Simulation summary

vanadium aluminium carbide MAX phase (P63/mmc), species: O2 | r²SCAN | energy released on O2 uptake 10.17 eV per molecule | first-step O2 uptake by mass 17.0 %
orthorhombic Lu2Ni2Hg (Cmmm) | r²SCAN | volume per atom 18.8 Å³ per atom
Ba7Sn(BO3)6 (R-3) | r²SCAN | formation energy from the elements -2.92 eV atom⁻¹
MgAl10O16 (R3m) | r²SCAN | volume per atom 9.3 Å³ per atom
monoclinic LaCu3Si2 (C2/m) | r²SCAN | density 6.53 g/cm³ | formation energy ΔE_cp relative to the most competing phases 53 meV/atom | cohesive energy E_c 4.62 eV atom⁻¹ | N(E_F) 0.31 per eV per atom
Ni2Se (Cmcm) | r²SCAN | G-modulus 25 GPa | tensile modulus 60 GPa
MgHf23N12 (Pmm2) | r²SCAN | volume per atom 15.3 Å³ per atom
orthorhombic CsGd2Ag3Te5 (Cmcm) | r²SCAN | computed energy band gap 1.29 eV
tetragonal K4TeO5 (I4) | HSE | computed energy band gap 3.51 eV
orthorhombic Zr3Ga5 (Cmcm), (001)-oriented surface | the study of adsorption in the RPA (on RPBE's orbitals and structures) | RPA energy of CO bound to a single surface atom minus that at its lowest-energy other site 0.37 eV
zincospiroffite (Zn2Te3O8), (001)-oriented surface | the study of adsorption in HSE06+D4 (starting from r2SCAN's structures) | HSE06-D4 adsorption energy of OH 2.04 eV
tetragonal magnesium thioindate (P4122) | r2SCAN+rVV10 | magnetic moment 0.00 μB/atom
ilmenite-type CuVO3 (R-3), Sn on V's site | r2SCAN, against HSE06's band edges | acceptor level above the VBM 0.20 eV | depth ΔE of the deepest defect level from the closer of E_c and E_v 0.20 eV
Li3BaMg (Cmcm) | r2SCAN+rVV10 | formation energy from the elements 0.00 eV atom⁻¹
orthorhombic BaMn2O3 (Immm) | GGA-PBEsol | G-modulus 46 GPa | tensile modulus 121 GPa
NiFeO(PO4) (Pnma) | r2SCAN+U+rVV10 | density 4.37 g/cm³ | formation energy ΔE_cp relative to the most competing phases -16 meV/atom
wurtsalt ZnZrN2 | the study of doping limits (r2SCAN+rVV10, against HSE06's band edges) | p-type Fermi-level pinning energy above the valence-band maximum 1.12 eV | n-type doping limit below the conduction band minimum 1.03 eV
Au3Bi5Sb (P31m) | r2SCAN+D4 | volume per atom 27.6 Å³ per atom
orthorhombic Cs2K5Au3 (Cmc21) | r2SCAN+rVV10 | density 4.01 g/cm³ | formation energy ΔE_cp relative to the most competing phases 51 meV/atom | cohesive energy E_c 1.90 eV atom⁻¹ | N(E_F) 0.60 per eV per atom
rhombohedral ordered Hg0.8Zn0.2S (R3m) | r2SCAN+rVV10 | formation energy from the elements -0.33 eV atom⁻¹
orthorhombic Fe3TiO8 (Immm) | r²SCAN | maximum on-site magnetic moment 3.10 μB | saturation magnetization 0.00 T | energy gain of the FM state over the most stable alternative spin configuration -121 meV per magnetic atom
cubic CdSc2Se4 (Fd-3m) | r2SCAN+rVV10 | G-modulus 21 GPa | tensile modulus 57 GPa
hatchite (TlAgPbAs2S5) | r2SCAN+rVV10 | computed energy band gap 1.63 eV
tetragonal BST 50/50 (I4mm) | an optimally tuned hybrid (PBE-based) | SR exact-exchange weight from optimal tuning 20.9 % | second central moment of the Wannier function used in the tuning procedure 1.62 Å²